Calculated properties

| crystal | symmetry | functional | heat of formation [eV per atom] |
|---|---|---|---|
| Sr2Au3Zn5 | P-4m2 | r2SCAN meta-GGA | -0.41 |
| Ca2Au2Zn15 | R-3m | r2SCAN meta-GGA | -0.26 |
| NaCeRhH6 | F-43m | r2SCAN meta-GGA | -0.52 |
| C13H12CrO5 | P-1 | r2SCAN+rVV10 | -0.31 |